First-principles data

Formula	Case	Functional	Remark	Hf 4f7/2 core-level shift with respect to the substrate line [eV]
hydroxylated (-111) surface of monoclinic HfO2 with 2.3 terminal and 2.3 bridging OH groups per nm²	surface Hf atom (bonded to 6 O, and to N of the adsorbate; 1.5 Å below the adsorbate-free surface's top heavy atom) beside the adsorbed product of the step O-Ta(NtBu)(NEt2)2* + H2O → O-Ta(NtBu)(NEt2)(OH)* + HNEt2 (earlier: Ta(NtBu)(NEt2)3 binds at O-H and loses NEt2 as HNEt2), at a coverage of 0.76/nm²	PBEsol ΔSCF on r2SCAN+rVV10 geometries	its lab check passed, but had no case like this; the product may have lower forms; less sure for a transition metal in a compound	-0.10